rhombohedral La2AlGaSe6 (R3, no. 146)
functional: r²SCAN
remark: doubtful: it includes the strain energy of another functional's geometry
ΔH_mix relative to LaGaSe3 (R3c) and LaAlSe3 (R3c): -0.083 meV atom⁻¹